First-principles data

V6W5Ge (space group Immm)
functional: r²SCAN
mean atomic volume: 14.3 Å³ per atom

SrCo6As4 (space group P-6m2)
functional: r²SCAN
first-neighbor distance r(Co–As): 2.37 angstrom
first-neighbor distance r(Sr–As): 2.92 angstrom